Computed values

| Formula | Space group | Case | Theory | Remark | Result |
|---|---|---|---|---|---|
| Zr5SSe4Te5 | P3m1 | - | HSE06 | - | calculated band gap 0.00 eV |
| ZrPtSe3Te | Cm | under 1.5 GPa pressure | r2SCAN+D3(BJ) | - | density of states within about 0.2 eV of the Fermi level 0.209 states/eV per atom |
| Sr4Ni3P | Pmm2 | - | MS1 | - | calculated band gap 0.00 eV |
| MnAl12 | Im-3 | - | r2SCAN+rVV10 | - | volume 15.6 Å³/atom |
| ScCoBC | Pmm2 | - | HSE06 | - | calculated band gap 0.00 eV |
| W2RuPt | P4/mmm | same cell size and shape as W2RuNi | SCAN | doubtful | density of states within about 0.2 eV of the Fermi level 0.381 states/eV per atom |
| Ni9ZnAs2 | P4/mmm | - | HSE06 | - | volume 11.1 Å³/atom |
| TiNi6Zn | P-6m2 | - | PBEsol | - | density of states within about 0.2 eV of the Fermi level 1.096 states/eV per atom; spin polarisation near the Fermi level -17.84 %; largest spin moment on one atom 0.089 μB |
| TiPdNi2Ge2 | P4mm | - | HSE06 | - | magnetic moment 0.34 μB/atom |
| InAl3B2N6 | P3m1 | under 10 GPa pressure | PBEsol | - | electron effective mass 0.75 m_e |
| PbSi4C4Sn | Cm | same cell size and shape as GeSi4C4Sn | PBEsol | - | density of states within about 0.2 eV of the Fermi level 0.158 states/eV per atom |
| Cu4P3Te4 | P-1 | - | PBEsol+D3(BJ) | - | calculated smallest direct gap 0.651 eV |
| TiNbSn2S8 | P2/m | - | r2SCAN+D3(BJ) | - | formation energy -0.93 eV/atom |
| MgMnSi | P4/nmm | - | AM05+SOC | - | calculated band gap 0.00 eV |
| Sc2CuGa2 | Amm2 | - | r2SCAN | - | formation energy -0.56 eV/atom |
| CSe2 | Pa-3 | at 0.5 GPa | MS-PBEl | - | hole mass (harmonic mean over directions) 1.095 m_e |
| Y12AlSn3 | P4/mmm | - | PBEsol | - | volume 26.6 Å³/atom |
| Ta4SnC2As | P-6m2 | - | WC | - | density of states within about 0.2 eV of the Fermi level 0.400 states/eV per atom |
| cubic perovskite BaNbO3 | - | - | PBEsol | - | bulk modulus 187 GPa |
| Hf4Fe3Zn | P4/mmm | - | HSE03+SOC | - | volume 16.0 Å³/atom |
| Cu3Ni3Sn2 | Pm | - | PET-MAD-S 1.6 (machine-learned potential) | - | volume 13.2 Å³/atom |
| TaW2S2Se4 | P3m1 | at 2 GPa | r2SCAN+D3(BJ) | - | density of states within about 0.2 eV of the Fermi level 0.289 states/eV per atom |
| Ti2CoMg | F-43m | - | WC | - | calculated band gap 0.00 eV |
| Co4Ni3 | I4/mmm | - | MACE-MPA-0 (machine-learned potential) | without LO-TO splitting | highest zone-center phonon 251 cm-1 |